YZrN$_{2}$ (space group #141) | r²SCAN | net magnetization 0.00 μ_B/atom
Mg3Pd4As4 (space group P-43m) | r²SCAN | net magnetization 0.00 μ_B/atom
NiSbTe (space group #156) | GGA-PBE | net magnetization 0.00 μ_B/atom
Ca2Ti3O8 (space group R-3m) | r²SCAN | net magnetization 0.00 μ_B/atom
Hg$_{6}$Sb$_{4}$O$_{5}$Br$_{8}$ (space group #15) | r²SCAN | net magnetization 0.00 μ_B/atom
A15 V$_{3}$Ir | r²SCAN | net magnetization 0.00 μ_B/atom
BaAuSi3 (space group I4mm) | r²SCAN | net magnetization 0.00 μ_B/atom
ZnP$_{2}$S$_{3}$ (space group #2) | r²SCAN+rVV10 | net magnetization 0.00 μ_B/atom
CuZn$_{5}$ (space group #65) | r²SCAN | net magnetization 0.00 μ_B/atom
Sr2RhH6 (space group Fm-3m) | r²SCAN | net magnetization 0.00 μ_B/atom
RbMgBr$_{3}$ (space group #127) | r²SCAN+rVV10 | net magnetization 0.00 μ_B/atom
LaTcB (space group P4/nmm) | GGA-PBEsol | net magnetization 0.00 μ_B/atom